Simulation summary

Task: estimate the LAK ΔSCF on r²SCAN geometries result for an O atom (neighbours Ga at 1.81 Å (which has 4 O), Zn at 1.97 Å (4 O), In at 2.08 Å (6 O)) in a-InGaZnO4 (defect-free, melt-quenched sample 6) (remark: not checked against measurements; a learned potential made the glass).
Answer: EB(O 1s) − ⟨EB(O 1s, defect-free film)⟩ -0.14 eV